Simulation summary

* tetragonal CuFeAg2As2O8 (P-4, no. 81): optB86b-vdW (remark: doubtful: it includes the strain energy of another functional's geometry) energy relative to the composition-weighted average of AgCuAsO4 and AgFeAsO4 in their I-4 forms -5.685 meV atom⁻¹